Simulation summary

| Compound | Space group | Functional | Theoretical least direct gap [eV] | Theoretical band gap with spin-orbit coupling [eV] | Theoretical least direct gap with spin-orbit coupling [eV] |
|---|---|---|---|---|---|
| lithium silver tin bromide LiAgSnBr₄ | Imma, orthorhombic | DFT-HSE06 | 3.53 | 3.32 | 3.45 |